DFT results

r2SCAN's bands fitted to HSE06's (with spin-orbit coupling) predicts that Mg3ZnSb4 (space group P21) (temperature: 300, bands: hse06, carriers: electrons, doping: 19) has an electronic band gap used (HSE06 hybrid functional, spin-orbit effects included) of 0.98 eV.
DFT-HSE06 predicts that Cs₆Cu₂Si₂PoTe₇ (space group P2₁) has a magnetization M of 0.00 μB/atom.
DFT-r2SCAN gives the (001) surface of KTlPb (space group P4/nmm) an electron work function of 2.54 eV.
DFT-HSE06 gives YInS₂ (space group R3̄m) a calculated direct band gap of 2.79 eV, a density of 4.31 g cm⁻³ and an energy above the lowest-energy combination of other phases of 63 meV per atom.
DFT-HSE06 predicts that CeHf₇O₁₆ (space group P1) has a static dielectric constant ε_0 of 23.3.
DFT-r2SCAN gives the (211) surface of CaAu5 (space group F-43m) a specific surface energy of 0.92 J/m².
Boltzmann equation in r2SCAN+U gives NiMnCr2O6 (space group R3) (temperature: 300) a r2SCAN+U BTE mode-averaged phonon linewidth normalized by frequency at room temperature of 0.60 % and a proportion of κ_lat due to intermode phonon tunnelling at room temperature (Boltzmann transport, r²SCAN+U) of 0.69 %.
r2SCAN+U predicts that MnTiSiO₅ (space group C2/c) has a V/N of 11.0 A^3/atom.
DEVSIM on a coarser mesh, from AMSET on HSE06's bands predicts that 2H-gallium(III) arsenide (level: amset-hse06, length: 16, thickness: 5, oxide: 1, gates: 2, supply: 0.7, off: -8) has a NMOS drive current in the ring oscillator of 1512 μA/μm and a pFET on-current in the ring oscillator of 1108 μA/μm.
DFT-r2SCAN predicts that LiGaAl₂GeAs₄ (space group R3m) has a K_0 of 54 GPa.
DFT-r2SCAN gives the (10-11) surface of OsB (space group P-6m2) a specific surface energy of 3.43 J/m².
r2SCAN+D4 predicts that a (101̄2) slab of ZnSi₂ (space group P6₃/mmc) has an electron work function of 4.17 eV.
DFT-r2SCAN gives BaCaMgTe₃ (space group Cmcm) a V/N of 35.0 A^3/atom.
r2SCAN+rVV10 gives ordered Sn₀.₅Ge₀.₅Br₄ (space group F4̄3m) a K_0 of 6 GPa.
vdW-DF-cx predicts that Zr₄TiTe₄ (space group I4/m) has a density of 7.15 g cm⁻³, an energy above the lowest-energy combination of other phases of 22 meV per atom and a total DOS at the Fermi energy of 0.64 per eV per atom.
Boltzmann equation in PET-OMat, on a structure that the potential relaxed and DFT didn't predicts that La₄Cu₃MoO₁₂ (space group Pmmn) (temperature: 300) has a wave-like tunneling fraction of κ_L at room temperature from the Boltzmann transport equation with a machine learning potential of 18.00 %, a τ_4ph⁻¹/τ_tot⁻¹ for heat-carrying phonons at room temperature (machine-learned potential, Boltzmann equation) of 9.0 %, a cutoff MFP giving half of the total lattice thermal conductivity at room temperature by the BTE with a machine-learned force field of 21.7 nm, a MLIP lattice thermal conductivity in the a direction at room temperature from the phonon BTE of 1.84 W m⁻¹ K⁻¹, a bb component of the lattice thermal conductivity tensor at room temperature (BTE with MLIP force constants) of 2.25 W m⁻¹ K⁻¹ and a lattice contribution to the c-axis thermal conductivity at room temperature from Boltzmann transport theory with a machine learning potential (MLP) of 2.02 W m⁻¹ K⁻¹.